DFT results

MgMoO4 (space group P21/c) by DFT-PBEsol (remark: without LO-TO splitting) -> highest zone-center phonon frequency 1002 cm-1